HSE06 gives W6SeS3 in Amm2 (remark: doubtful: it includes the strain energy of another functional's geometry) a formation energy from the elements of 0.08 eV/atom.
HSE06 gives Li₂HSbS₄ in P1, no. 1 a crystal density of 2.535 g/cm³, a mean nearest-neighbour distance of 2.095 Å, a lattice parameter a of 5.542 Å, a unit cell dimension b of 5.588 Å, a unit cell dimension c of 6.749 Å and an average distance from the Sb site to its 4 nearest neighbors of 2.348 Å.
PBEsol gives Al₂Mo₅C₃ in R-3m, no. 166 a mean atomic volume of 12.6 A^3/atom.
rVV10 predicts that C2H4N2S2 in P21/c (at 2 GPa) (remark: doubtful) has a me* of 1.56 m_e.